According to r2SCAN+rVV10, a Cr_{i} center in α-germanium telluride (No. 160) has a net atomic charge of Cr from Bader analysis, defect charge state +2 of 0.87 e, a net atomic charge of Cr from Bader analysis, defect charge state +1 of 0.80 e and a net atomic charge of Cr from Bader analysis, defect charge state 0 of 0.77 e.
At the r2SCAN+rVV10 level, a Cr_{Mo} center in 2H-molybdenum diselenide (remark: this charge state isn't settled) shows a net atomic charge of Cr from Bader analysis, defect charge state 0 of 1.03 e.
At the r2SCAN meta-GGA level, a Cr_{i} center in zinc-blende GeSi shows a net atomic charge of Cr from Bader analysis, defect charge state +1 of 0.76 e and a net atomic charge of Cr from Bader analysis, defect charge state 0 of 0.67 e.
According to r2SCAN meta-GGA, a Cr_{Te} center in paratellurite (tellurium dioxide) has a net atomic charge of Cr from Bader analysis, defect charge state +2 of 2.20 e, a net atomic charge of Cr from Bader analysis, defect charge state +1 of 2.12 e, a net atomic charge of Cr from Bader analysis, defect charge state 0 of 2.01 e, a net atomic charge of Cr from Bader analysis, defect charge state -1 of 1.84 e and a net atomic charge of Cr from Bader analysis, defect charge state -2 of 1.47 e.
At the r2SCAN meta-GGA level, a Cr_{Hf} center in baddeleyite-type hafnium oxide shows a net atomic charge of Cr from Bader analysis, defect charge state +2 of 2.27 e, a net atomic charge of Cr from Bader analysis, defect charge state +1 of 2.18 e, a net atomic charge of Cr from Bader analysis, defect charge state 0 of 2.06 e, a net atomic charge of Cr from Bader analysis, defect charge state -1 of 1.88 e and a net atomic charge of Cr from Bader analysis, defect charge state -2 of 1.48 e.
According to r2SCAN meta-GGA, a Cr_{Al} center in α-aluminum fluoride has a net atomic charge of Cr from Bader analysis, defect charge state +2 of 2.50 e, a net atomic charge of Cr from Bader analysis, defect charge state +1 of 2.37 e, a net atomic charge of Cr from Bader analysis, defect charge state 0 of 2.11 e and a net atomic charge of Cr from Bader analysis, defect charge state -1 of 1.63 e.
At the r2SCAN meta-GGA level, a Cr_{i} center in indium gallium zinc oxide (No. 160) shows a net atomic charge of Cr from Bader analysis, defect charge state +3 of 1.76 e.
At the r2SCAN meta-GGA level, a Cr_{i} center in ferroelectric lithium niobate (No. 161) shows a net atomic charge of Cr from Bader analysis, defect charge state +2 of 1.66 e.